the aqueous equilibrium [Pb(H2O)6]²⁺ + C2H6O7P2²⁻ ⇌ [Pb(C2H6O7P2)(H2O)3] + 3 H2O, ligand, in any protonation state: 1-hydroxyethane-1,1-diphosphonate
functional: r²SCAN-D4/SMD//B3LYP-D4 with 12 explicit outer waters
remark: the same calculation in ωB97M-V/SMD missed its lab check; the method's mean absolute error on like measurements is 1.9 log units
log10 K_assoc at T = 25 °C: 6.3

surface reaction Ta(HCl)NCl* → TaNCl* + HCl* on the N termination of ε-phase TaN(101̄1)
functional: harmonic transition-state theory on RPBE//rev-vdW-DF2
remark: a reactant or product has no intact minimum
log10(k_f/s⁻¹) at 200 °C: 11.6
log10(k_f/s⁻¹) at 300 °C: 11.9
log10(k_f/s⁻¹) at 400 °C: 12.1